Simulation summary

bare noncrystalline HfO2, reaction Ru(dmbd)(CO)3 → RuC9H10O3* (in which its C bonds to the surface's O; Ru(dmbd)(CO)3 = tricarbonyl(2,3-dimethylbutadiene)ruthenium), 1.19 nm² periodic slab model by r2SCAN+rVV10 (remark: one patch of a glass that a learned potential made) => r(C–O) for the bond formed, product structure 1.32 Å
clean Ru(0001) surface, H2O adsorbed on a full inhibitor layer of benzenethiol (bound by PhSH → C6H5S* + ½ H2; 1.9 per nm²), 1.57 nm² periodic slab model by RPBE//r2SCAN+rVV10 (remark: r2SCAN+rVV10 missed its lab check on layers' densities and losses) => adsorption energy for molecular (undissociated) adsorption, negative if favorable -0.04 eV
bare W(110), reaction [C4H9S]* + MoO2(acac)2 → acac* + [C4H9S]MoO2(acac) (MoO2(acac)2 = bis(acetylacetonato)dioxomolybdenum) at a full inhibitor layer of butanethiol (bound by BuSH → C4H9S* + ½ H2; 6.1 per nm²), less one molecule per cell,, 1.48 nm² cell by rev-vdW-DF2//r2SCAN+rVV10 (remark: not checked against measurements; from a constrained structure, not a true saddle; its electronic state is in doubt; the reference layer relaxed to a lower form) => transition-state energy referenced to the reactants at infinite separation 3.37 eV, activation barrier from the adsorbed state 4.17 eV
bare TiN(100), RuO4 adsorbed on a full inhibitor layer of hexafluoroacetylacetone (enol) (bound by Hhfac → C5HO2F6* + ½ H2; 2.8 per nm²), less one molecule per cell,, 1.78 nm² cell by rev-vdW-DF2//r2SCAN+rVV10 (remark: not checked against measurements; its electronic state is in doubt) => adsorption energy for molecular (undissociated) adsorption, negative if favorable -6.21 eV
clean Cu(100) surface, tricarbonyl(trimethylenemethane)ruthenium adsorbed on a full inhibitor layer of aniline (bound by aniline → C6H6N* + ½ H2; 3.9 per nm²), 1.01 nm² periodic slab model by optB88-vdW//r2SCAN+rVV10 (remark: not checked against measurements) => adsorption energy for molecular (undissociated) adsorption, negative if favorable -0.78 eV
amorphous Al2O3 with 7.2 OH per nm², carrying the product of O-H* + RuCpEt(CO)2 → O-RuEt(CO)2* + CpH, H2 adsorbed, 1.11 nm² periodic slab model by r2SCAN+rVV10 (remark: one patch of a glass that a learned potential made; the precursor's own reaction is doubtful; the slab has a lower form) => smallest adsorbate–substrate H–H separation 2.35 Å, Bader charge of the adsorbate 0.00 e
clean Mo(110) surface, MoF6 adsorbed on a full inhibitor layer of 3-hexyne (bound by hexyne → C6H9* + ½ H2; 3.3 per nm²), surface cell area 1.54 nm², p = 10 Pa by transition-state theory on optB88-vdW//r2SCAN+rVV10 (remark: not checked against measurements; it binds more strongly between the inhibitors; the adsorbed precursor is ionized, so this holds only at about one per cell; with estimated vibrations) => lg θ_eq for molecular adsorption at 400 °C, with no reactions considered -1.6
amorphous SiO2 with 4.1 OH per nm², reaction Ru(tmm)(CO)3 → Ru(tmm)(CO)2* + CO (Ru(tmm)(CO)3 = tricarbonyl(trimethylenemethane)ruthenium) at a full inhibitor layer of phenylphosphonic acid (bound by PhPO3H2 + OH* → PC6H6O3* + H2O; 3.4 per nm²), 1.45 nm² cell, gas at 10 Pa by transition-state theory on rev-vdW-DF2//r2SCAN+rVV10 (remark: not checked against measurements; from a constrained structure, not a true saddle; one patch of a glass that a learned potential made; the slab has a lower form; with estimated vibrations) => decadic logarithm of the rate coefficient in s⁻¹ for reaction out of the adsorbed state at 250 °C -50.9